Simulation summary

Task: estimate the PBEsol result for Ta2O5 (tantalum pentoxide) (Pmm2) (+3% biaxial (001) strain at constant perpendicular cell length).
Answer: mean distance to the nearest neighbour 1.965 Å, shortest distance from Ta to its first shell of neighbours 1.929 Å and longest distance from Ta to its first shell of neighbours 2.582 Å

Task: estimate the PBEsol result for scandium aluminate perovskite (Pnma) (+1.5% biaxial (010) strain at constant perpendicular cell length).
Answer: mean distance to the nearest neighbour 1.944 Å, shortest distance from O to its first shell of neighbours 1.906 Å and longest distance from O to its first shell of neighbours 2.342 Å

Task: estimate the r²SCAN result for Ta3V3C2N (P3) (cell parameters taken from Ta3Nb3C2N).
Answer: mean distance to the nearest neighbour 2.143 Å and mean distance from the V site to its 3 nearest neighbours 2.114 Å

Task: estimate the PBE result for Zr3VN (Cmcm) (cell parameters taken from Zr3AlN).
Answer: mean distance to the nearest neighbour 2.406 Å and mean distance from the V site to its 8 nearest neighbours 2.900 Å

Task: estimate the PBE+D3(BJ) result for Sn3S2Se4 (C2/m) (+1.5% biaxial (100) strain at constant perpendicular cell length).
Answer: mean distance to the nearest neighbour 2.661 Å, shortest distance from Sn to its first shell of neighbours 2.609 Å and longest distance from Sn to its first shell of neighbours 2.739 Å

Q: What does PBE give for NiTiF6 (Fm-3m) (cell parameters taken from NiZrF6)?
A: The mean distance to the nearest neighbour is 1.948 Å and the mean distance from the Ti site to its 6 nearest neighbours is 1.925 Å.

Task: estimate the r²SCAN result for NiTiO3 (R3c) (+2% biaxial strain in the (0001) plane, other dimensions held).
Answer: mean distance to the nearest neighbour 1.913 Å, shortest distance from O to its first shell of neighbours 1.873 Å and longest distance from O to its first shell of neighbours 2.164 Å

Task: estimate the rev-vdW-DF2 result for Cu3PbO4 (Cm) (cell parameters taken from Sn3PbO4).
Answer: mean distance to the nearest neighbour 1.919 Å and mean distance from the Cu site to its first shell of neighbours 2.111 Å

Task: estimate the PBE result for HfSi (Cmmm) (on the lattice of TiSi).
Answer: mean distance to the nearest neighbour 2.632 Å and mean distance from the Hf site to its 12 nearest neighbours 2.753 Å

Task: estimate the PBEsol result for HfVO4 (P-4m2) (cell parameters taken from HfSnO4).
Answer: mean distance to the nearest neighbour 1.993 Å and mean distance from the V site to its 4 nearest neighbours 1.968 Å

Task: estimate the PBEsol result for MnFeCo2 (P2/m) (+2.4% biaxial strain in the (010) plane, other dimensions held).
Answer: mean distance to the nearest neighbour 2.426 Å, shortest distance from Fe to its first shell of neighbours 2.420 Å and longest distance from Fe to its first shell of neighbours 2.489 Å

Q: What does PBEsol give for Al8P4Sb3As (R3m) (-4.5% biaxial strain in the (0001) plane, other dimensions held)?
A: The mean distance to the nearest neighbour is 2.373 Å, the shortest distance from Al to its first shell of neighbours is 2.304 Å and the longest distance from Al to its first shell of neighbours is 2.575 Å.

Q: What does PBEsol give for KNbO3 (potassium niobate) (Pm-3m) (uniaxial strain ∥ [111]: +2.4%, transverse dimensions constant)?
A: The mean distance to the nearest neighbour is 2.171 Å, the shortest distance from Nb to its first shell of neighbours is 2.009 Å and the longest distance from Nb to its first shell of neighbours is 2.009 Å.

Task: estimate the PBEsol result for D019 yttrium trialuminide (-3.6% biaxial (0001) strain at constant perpendicular cell length).
Answer: mean distance to the nearest neighbour 2.786 Å, shortest distance from Al to its first shell of neighbours 2.726 Å and longest distance from Al to its first shell of neighbours 3.280 Å

Q: What does PBEsol give for Co2GeSi (Pmc2_1) (cell parameters taken from Pd2GeSi)?
A: The mean distance to the nearest neighbour is 2.418 Å and the mean distance from the Co site to its 10 nearest neighbours is 2.700 Å.

Q: What does PBE give for BaMg2Bi2 (P-3m1) (+3% biaxial (0001) strain at constant perpendicular cell length)?
A: The mean distance to the nearest neighbour is 3.127 Å, the shortest distance from Ba to its first shell of neighbours is 3.664 Å and the longest distance from Ba to its first shell of neighbours is 3.664 Å.

Task: estimate the PBEsol result for wurtzite gallium phosphide (+2% biaxial (10-10) strain at constant perpendicular cell length).
Answer: mean distance to the nearest neighbour 2.371 Å, shortest distance from Ga to its first shell of neighbours 2.371 Å and longest distance from Ga to its first shell of neighbours 2.402 Å

Q: What does PBE+D3(BJ) give for InSb3S6 (R3m) (+2.25% shear strain between [11-20] and [1-100])?
A: The mean distance to the nearest neighbour is 2.651 Å, the shortest distance from Sb to its first shell of neighbours is 2.621 Å and the longest distance from Sb to its first shell of neighbours is 2.877 Å.

Q: What does PBE give for Mn3CoNi4 (Cmmm) (+1.6% biaxial strain in the (001) plane, other dimensions held)?
A: The mean distance to the nearest neighbour is 2.536 Å, the shortest distance from Co to its first shell of neighbours is 2.520 Å and the longest distance from Co to its first shell of neighbours is 2.691 Å.

Q: What does PBE give for FePtNi (P3m1) (-1.5% biaxial (0001) strain at constant perpendicular cell length)?
A: The mean distance to the nearest neighbour is 2.524 Å, the shortest distance from Pt to its first shell of neighbours is 2.633 Å and the longest distance from Pt to its first shell of neighbours is 2.690 Å.

Q: What does PBEsol give for monoclinic hafnium oxide (P2_1/c) (+1.5% biaxial (001) strain at constant perpendicular cell length)?
A: The mean distance to the nearest neighbour is 2.088 Å, the shortest distance from Hf to its first shell of neighbours is 2.054 Å and the longest distance from Hf to its first shell of neighbours is 2.262 Å.

Task: estimate the PBE result for a nanosheet of GaS (gallium(II) sulfide) (+2.4% in-plane biaxial strain).
Answer: mean distance to the nearest neighbour 2.397 Å, height between the outermost atoms 4.587 Å, shortest distance from S to its first shell of neighbours 2.397 Å and longest distance from S to its first shell of neighbours 2.397 Å

Task: estimate the PBE result for Bi3Ge (Cm) (cell parameters taken from Bi3Sb).
Answer: mean distance to the nearest neighbour 2.951 Å and mean distance from the Ge site to its 3 nearest neighbours 2.891 Å

Q: What does PBE give for a nanosheet of Sc4Te3Se3?
A: The mean distance to the nearest neighbour is 2.731 Å, the height between the outermost atoms is 6.795 Å, the lattice constant a is 4.017 Å, the lattice constant b is 6.971 Å and the mean distance from the Te site to its first shell of neighbours is 2.937 Å.

Q: What does LDA give for La2Ag4CdGa (R-3m) (remark: doubtful)?
A: The mean distance to the nearest neighbour is 2.885 Å.

Task: estimate the PBE result for Ga2Al2N3As (P3m1) (sheared by +2.4% between the [0001] and [1-100] axes).
Answer: mean distance to the nearest neighbour 1.992 Å, shortest distance from Ga to its first shell of neighbours 1.985 Å and longest distance from Ga to its first shell of neighbours 2.030 Å

Q: What does rev-vdW-DF2 give for PbSnS2 (R3m) (on the lattice of CdSnS2)?
A: The mean distance to the nearest neighbour is 2.660 Å and the mean distance from the Pb site to its 3 nearest neighbours is 2.681 Å.

Q: What does PBEsol give for vacancy-ordered double perovskite potassium hexachlorotitanate (uniaxial strain ∥ [110]: +1.6%, transverse dimensions constant)?
A: The mean distance to the nearest neighbour is 2.579 Å, the shortest distance from Ti to its first shell of neighbours is 2.332 Å and the longest distance from Ti to its first shell of neighbours is 2.336 Å.

Task: estimate the rev-vdW-DF2 result for SnGe3Se4 (Pm) (sheared by +2.25% between the [010] and [001] axes).
Answer: mean distance to the nearest neighbour 2.614 Å, shortest distance from Se to its first shell of neighbours 2.562 Å and longest distance from Se to its first shell of neighbours 2.801 Å

Task: estimate the PBEsol result for WMo2 (Fmmm) (uniaxial strain ∥ [001]: +2%, transverse dimensions constant).
Answer: mean distance to the nearest neighbour 2.718 Å, shortest distance from W to its first shell of neighbours 2.718 Å and longest distance from W to its first shell of neighbours 2.760 Å

Task: estimate the PBE result for MnFeAs2O6 (Cm) (+1% biaxial (001) strain at constant perpendicular cell length).
Answer: mean distance to the nearest neighbour 1.863 Å, shortest distance from As to its first shell of neighbours 1.842 Å and longest distance from As to its first shell of neighbours 1.875 Å

Task: estimate the PBE result for Pb2BiPS6 (C2/m) (cell parameters taken from Pb2BiSbS6).
Answer: mean distance to the nearest neighbour 2.527 Å and mean distance from the P site to its 6 nearest neighbours 2.364 Å